Calculated properties

gaseous Ir(CO)(PMe3)⁺, singlet, cation of: carbonyl(trimethylphosphine)iridium by ωB97X-D3(BJ) => distance from central Ir to ligand C 1.795 Å, Ir–P separation 2.191 Å, θ_C-Ir-P 89 °
transition state of the gas-phase ligand exchange Ir(MeCp)(cod) + AlH3 → IrH(cod) + AlH2(MeCp), singlet path, step 1 of 2; cod: 1,5-cyclooctadiene by ωB97X-D3(BJ) => Ir–C distance (bond broken in the reaction) 2.16 Å, Mayer bond order for the iridium–carbon bond that undergoes cleavage in the reaction 1.60, Al–H distance (bond broken in the reaction) 1.60 Å, Mayer bond order for the aluminum–hydrogen bond that undergoes cleavage in the reaction 0.80, Ir-H internuclear distance for the bond formed in going from reactants to products 2.33 Å, Mayer bond order (MBO) of the Ir–H bond created during the reaction 0.14